First-principles data

When Ag2NaTa3O9 (P-3m1) is calculated with MACE-MPA-0+D3(BJ) (machine-learned potential), the elastic constant C<sub>44</sub> is 123.1 GPa, the Poisson's ratio ν<sub>H</sub> in the Hill approximation is 0.298, the longitudinal wave velocity of the polycrystalline aggregate is 6.299 km s⁻¹, the aggregate shear-wave velocity V<sub>S</sub> is 3.377 km s⁻¹ and the Debye temperature from elastic constants is 482.5 K.